First-principles data

bare Cu(111), etch step CCl4(g) → CCl3 (on 3 Cu) + Cl (on 3 Cu), where the CCl3 is held only through its Cl, with no bond from its C to the surface (CCl4 breaking its C-Cl bond), 0.88 nm² cell by r2SCAN+rVV10 => Bader charge of the reacting Cu atom at the transition state 0.11 e, Bader charge of the reacting C atom at the transition state 0.45 e, Bader charge of the reacting Cl atom at the transition state -0.31 e